First-principles data

compound  theory  remark  energy of O in the substitutional position above its ground-state configuration there [eV]  relative energy of interstitial O, referenced to the most stable O state there [eV]
O diffusion along the symmetric tilt grain boundary of hcp Ru with boundary plane (10-13) and tilt axis [1-210]  RPBE  the same calculation in r2SCAN missed its lab check  0.31  0.00